## Ba$_{8}$Rh$_{3}$Ag [R$\bar{3}$m, No. 166], neutral missing barium atom (VBa) (next to 1 Ag and 2 Rh), 24-atom cell, from the pure elements
r2SCAN+SOC results
remark: doubtful: it includes the strain energy of another functional's geometry
formation energy: 1.38 eV

## PbB$_{2}$ZrO$_{6}$ [R$\bar{3}$, No. 148], neutral boron interstitial ($\mathrm{B_{i}}$), 30-atom cell, from the pure elements
PBEsol results
formation energy: 3.57 eV

## Hf$_{6}$CuAs$_{2}$ [P31m, No. 157], neutral missing hafnium atom (VHf) (11-fold site), 27-atom cell, from the pure elements
PBEsol results
formation energy: 3.06 eV

## Ba$_{2}$Zn$_{3}$Ga$_{4}$Sn [P$\bar{4}$m2, No. 115], neutral missing gallium atom (VGa) (site 1 of 3), 30-atom cell, from the pure elements
SOGGA results
remark: doubtful: it includes the strain energy of another functional's geometry
formation energy: 1.29 eV

## Cd$_{4}$Hg$_{2}$Se$_{5}$Te [P3m1, No. 156], neutral hydrogen interstitial ($\mathrm{H_{i}}$), 48-atom cell, from the pure elements
PBEsol results
formation energy: 1.22 eV

## Ti8Al4C3N [P2/m], neutral N interstitial, 32-atom cell, from the pure elements
r2SCAN results
formation energy: -1.39 eV

## LiScTi$_{2}$O$_{6}$ [Pmc2$_{1}$, No. 26], neutral missing oxygen atom (VO) (next to 1 Li and 2 Ti), 40-atom cell, from the pure elements
r2SCAN+D3(BJ)-ATM results
formation energy: 6.21 eV

## TaS2H [R3m], neutral S vacancy (site 2 of 2), 28-atom cell, from the pure elements
HSE06+D3(BJ) results
remark: doubtful: it includes the strain energy of another functional's geometry
formation energy: 3.45 eV

## SrCu$_{4}$As$_{2}$ [P4$_{2}$/mnm, No. 136], neutral arsenic interstitial ($\mathrm{As_{i}}$), 28-atom cell, from the pure elements
MS1 results
remark: doubtful: it includes the strain energy of another functional's geometry
formation energy: 2.03 eV

## ordered Si$_{0.5}$Ge$_{2.5}$N$_{4}$ [Pm, No. 6], neutral missing germanium atom (VGe) (site 3 of 5), 28-atom cell, from the pure elements
HSE06 results
remark: doubtful: it includes the strain energy of another functional's geometry
formation energy: 9.75 eV

## Mg$_{2}$Zn$_{5}$S$_{7}$ [R3m, No. 160], neutral missing magnesium atom (VMg) (site 2 of 2), 42-atom cell, from the pure elements
PBEsol results
formation energy: 5.71 eV

## Sn2Ge2S3Se5 [P3m1], neutral Ge vacancy (next to 6 Se), 36-atom cell, from the pure elements
LDA results
formation energy: 2.23 eV

## Pt3Ag [C2/m], neutral Pt-on-Ag antisite, 36-atom cell, Ag-rich
r2SCAN results
formation energy: 0.20 eV

## Sr$_{3}$Ga$_{3}$Ge$_{2}$TaO$_{14}$ [P321, No. 150], neutral missing germanium atom (VGe), 46-atom cell, from the pure elements
r2SCAN+D3(BJ)-ATM results
formation energy: 11.35 eV

## TlMnSbI6 [P312], neutral Li interstitial, 27-atom cell, from the pure elements
r2SCAN+rVV10 results
formation energy: -0.76 eV

## BaPbOsO6 [P312], neutral Xe interstitial, 27-atom cell, from the pure elements
mBEEF results
formation energy: 2.44 eV

## Ta2AgAl3 [P63/mmc], neutral Ag-on-Ta antisite, 36-atom cell, from the pure elements
HSE06 results
remark: doubtful: it includes the strain energy of another functional's geometry
formation energy: 2.32 eV

## TiMo$_{3}$STe$_{7}$ [Pm, No. 6], neutral antisite molybdenum on the tellurium sublattice (MoTe) (site 4 of 7), 24-atom cell, from the pure elements
rVV10 results
formation energy: 3.75 eV

## Sr2Pt4Zn3Ga [P-4m2], neutral Pt vacancy (site 1 of 3), 30-atom cell, from the pure elements
vdW-DF-cx results
remark: doubtful: it includes the strain energy of another functional's geometry
formation energy: 1.63 eV

## Sn$_{3}$GeSSe$_{7}$ [P3m1, No. 156], neutral missing selenium atom (VSe) (site 3 of 7), 48-atom cell, from the pure elements
HSE06+D3(BJ) results
remark: doubtful: it includes the strain energy of another functional's geometry
formation energy: 1.27 eV

## Mg$_{3}$Cd$_{3}$Zn$_{2}$Se$_{8}$ [P$\bar{4}$, No. 81], neutral missing magnesium atom (VMg) (site 2 of 2), 32-atom cell, from the pure elements
PBEsol results
remark: doubtful
formation energy: 4.66 eV

## Ca$_{2}$Rh$_{3}$Ni [R$\bar{3}$m, No. 166], neutral hydrogen interstitial ($\mathrm{H_{i}}$), 24-atom cell, from the pure elements
HSE06 results
remark: doubtful: it includes the strain energy of another functional's geometry
formation energy: -0.38 eV

## Sr2TaNbO6 [P4/mmm], neutral O vacancy (next to 1 Nb and 1 Ta), 30-atom cell, from the pure elements
HSE06 results
remark: doubtful: it includes the strain energy of another functional's geometry
formation energy: 6.17 eV

## ordered LuSe$_{0.75}$S$_{0.25}$ [Pm$\bar{3}$m, No. 221], neutral antisite sulfur on the selenium sublattice (SSe), 32-atom cell, from the pure elements
PET-OMat-S (machine-learned potential) results
formation energy: -0.67 eV